Computed values

Q: What does transition-state theory on optB88-vdW//r²SCAN+rVV10 (no better than guessing on published processes) give for the initial uptake of tricarbonyl(trimethylenemethane)ruthenium after the inhibitor bis(dimethylamino)dimethylsilane (100 Pa; a layer with a one-molecule gap in each cell wherever it stays, which leaves SiOCH with none) on uncovered Pt(111) compared with a SiOCH surrogate, methylated amorphous SiO2 carrying 2.8 Si-bound CH3 and 1.4 OH per nm² (precursor pressure of 10 Pa) (remark: r2SCAN+rVV10 missed its lab check on sticking probabilities; first steps on ideal surfaces, not a film's selectivity; one patch of a glass that a learned potential made; the limits are for a further step that takes 1 s or no time; the slab may have a lower form; this approach missed its lab check on selectivity; uptake on Pt(111) may be too high; uptake on SiOCH may be too low)?
A: The lower limit of log10 of the uptake rate on Pt(111) over that on SiOCH (250 °C) is 7.5, the lower limit of log10 of the uptake rate on Pt(111) over that on SiOCH (350 °C) is 7.0, the upper limit of log10 of the uptake rate on Pt(111) over that on SiOCH (250 °C) is 9.1 and the upper limit of log10 of the uptake rate on Pt(111) over that on SiOCH (350 °C) is 10.5.